Computed values

## orthorhombic Sb<sub>2</sub>S<sub>3</sub>, Pd atom occupying a Sb lattice site, on the 4c site with 5 S neighbours at a mean 2.70 Å
r²SCAN+rVV10 results
nearest-neighbor Pd-S distance (charge state -3): 2.29 angstrom
displacement of Pd from the lattice site in charge state -3: 1.53 angstrom

## ordered Hf<sub>0.5</sub>Zr<sub>0.5</sub>O<sub>2</sub> (Pc), defect pair of a N atom occupying an O lattice site and a Ta atom occupying a Hf lattice site, polar orthorhombic phase, Hf and Zr in alternate (001) planes, charge +1, spin 1/2, on the O site with 2 Hf and 1 Zr at a mean 2.11 Å, about C1 symmetry, nucleus: O with 2 Zr at 2.03 to 2.15 Å and 1 Hf at 2.14 Å, 2.86 Å from the atom with the most spin
r²SCAN on HSE06 geometries results
remark: this charge is never the stable one; in a test radical the isotropic part was over 25% off the all-electron value
¹⁷O Fermi contact term: -7.82 MHz
¹⁷O dipolar hyperfine coupling T (A∥ = a<sub>iso</sub> + 2T): -3.54 MHz

## amorphous In-Ga-Zn oxide (In:Ga:Zn = 1:4:1), Ga atom (bonded to 4 O; 3.02 Å from the defect) at an O vacancy holding two H (charge +2; as one H on metal and a hydroxyl; the missing O was bonded to 2 Ga and 1 Zn; nearest metals Ga at 1.9 Å, Ga at 2.2 Å, Zn at 2.6 Å, Ga at 3.0 Å and Ga at 3.6 Å)
r²SCAN results
remark: such values missed their lab check; a learned potential made the glass
⁷¹Ga quadrupolar coupling constant C_Q: -11.0 MHz
electric field gradient asymmetry parameter: 0.48

## tetragonal ordered Ga<sub>0.5</sub>Al<sub>0.5</sub>Sb (P-4m2), Se atom occupying a Sb lattice site, an ordered alloy
r²SCAN+rVV10 with HSE06 band edges results
remark: this method missed its lab check
most positive stable charge: 1 e
minimum stable charge state: 0.00 e